{"formula": "pristine GaN(10-10)", "case": "ordered monolayer of the sulfonic acid C18H38O3S (R-SO3H → RSO3* + H*, R = octadecyl, H* on a surface anion)", "xc": "r2SCAN+rVV10 on rev-vdW-DF2 geometries", "remark": "this kind of calculation missed its lab check", "packing density with the lowest energy per molecule among 2.43, 3.04 and 4.06 [molecules/nm²]": 2.43}
{"formula": "uncoated rutile-phase GeO2(110)", "case": "ordered monolayer of the amine C4H11N (R-NH2 → RNH2*, R = butyl)", "xc": "optB88-vdW on rev-vdW-DF2 geometries", "remark": "this kind of calculation missed its lab check; sensitive to the slab's thickness; at one density or more, not every molecule is bonded to the surface", "packing density with the lowest energy per molecule among 2.8, 3.74 and 4.2 [molecules/nm²]": 2.80}
{"formula": "bare tetragonal SrTiO3(001), SrO-ended", "case": "ordered monolayer of the thiol C10H5F17S (R-SH → RS* + H*, R = 1H,1H,2H,2H-perfluorodecyl, H* on a surface anion)", "xc": "optB88-vdW on rev-vdW-DF2 geometries", "remark": "this kind of calculation missed its lab check", "packing density with the lowest energy per molecule among 1.65, 2.2 and 3.3 [molecules/nm²]": 1.65}
{"formula": "clean β-Ga2O3(010) slab", "case": "ordered monolayer of the thiol C6H6S (R-SH → RS* + H*, R = phenyl, H* on a surface anion)", "xc": "BEEF-vdW on rev-vdW-DF2 geometries", "remark": "this kind of calculation missed its lab check", "packing density with the lowest energy per molecule among 1.46, 2.91 and 4.37 [molecules/nm²]": 1.46}
{"formula": "bare Pt(111)", "case": "ordered monolayer of the alkyne C6H10 (R-C≡CH → RCC* + ½ H2, R = butyl)", "xc": "BEEF-vdW on rev-vdW-DF2 geometries", "remark": "this kind of calculation missed its lab check; at one density or more, includes a rearrangement of the surface", "packing density with the lowest energy per molecule among 3.75, 4.28 and 5 [molecules/nm²]": 4.28}
{"formula": "bare CoSi2(111), ending in a Si-Co-Si trilayer", "case": "ordered monolayer of the thiol C12H26S (R-SH → RS* + ½ H2, R = dodecyl)", "xc": "optB88-vdW on rev-vdW-DF2 geometries", "remark": "this kind of calculation missed its lab check", "packing density with the lowest energy per molecule among 3.28, 4.1 and 5.47 [molecules/nm²]": 3.28}
{"formula": "pristine (0001) facet of Re", "case": "ordered monolayer of the phosphonic acid C8H19O3P (R-PO(OH)2 → RPO3H* + ½ H2, R = octyl)", "xc": "BEEF-vdW on rev-vdW-DF2 geometries", "remark": "this kind of calculation missed its lab check", "packing density with the lowest energy per molecule among 3.81, 4.36 and 5.08 [molecules/nm²]": 3.81}
{"formula": "pristine AlN(10-10)", "case": "ordered monolayer of the thiol C11H24OS (R-SH → RS* + H*, R = 11-hydroxyundecyl, H* on a surface anion)", "xc": "r2SCAN+rVV10 on rev-vdW-DF2 geometries", "remark": "this kind of calculation missed its lab check", "packing density with the lowest energy per molecule among 2.59, 3.24 and 4.32 [molecules/nm²]": 4.32}
{"formula": "4H-SiC(0001):OH, with a 1:1 ratio of OH to top-layer Si atoms", "case": "ordered monolayer of the silanetriol C11H27NO3Si (O-H* + R-Si(OH)3 → O-Si(OH)2R* + H2O, R = 11-aminoundecyl)", "xc": "r2SCAN+rVV10 on rev-vdW-DF2 geometries", "remark": "this kind of calculation missed its lab check; on the hexagonally stacked one of this polytype's two terraces; the silanes aren't cross-linked", "packing density with the lowest energy per molecule among 3.49, 4.07 and 4.88 [molecules/nm²]": 4.07}
{"formula": "pristine (111) facet of Rh", "case": "ordered monolayer of the amine C18H39N (R-NH2 → RNH2*, R = octadecyl)", "xc": "optB88-vdW on rev-vdW-DF2 geometries", "remark": "this kind of calculation missed its lab check", "packing density with the lowest energy per molecule among 4.02, 4.6 and 5.36 [molecules/nm²]": 4.02}
{"formula": "bare Ni(111)", "case": "ordered monolayer of the carboxylic acid C13H26O2 (R-COOH → RCOO* + ½ H2, R = dodecyl)", "xc": "r2SCAN+rVV10 on rev-vdW-DF2 geometries", "remark": "this kind of calculation missed its lab check", "packing density with the lowest energy per molecule among 3.85, 4.81 and 5.5 [molecules/nm²]": 3.85}
{"formula": "clean wurtzite ZnO(10-10) slab", "case": "ordered monolayer of the thiol C7H8S (R-SH → RS* + H*, R = benzyl, H* on a surface anion)", "xc": "optB88-vdW on rev-vdW-DF2 geometries", "remark": "this kind of calculation missed its lab check", "packing density with the lowest energy per molecule among 2.39, 2.98 and 3.98 [molecules/nm²]": 2.39}
{"formula": "bare Ta(110)", "case": "ordered monolayer of the alkyne C10H18 (R-C≡CH → RCC* + ½ H2, R = octyl)", "xc": "rev-vdW-DF2", "remark": "this kind of calculation missed its lab check", "packing density with the lowest energy per molecule among 3.72, 4.35 and 5.21 [molecules/nm²]": 3.72}